Calculated properties

We ran optB88-vdW on In4Cl3Br (space group P4/mmm) (at 4.5 GPa) (remark: doubtful) and found that its mean electron mass is 0.14 electron masses.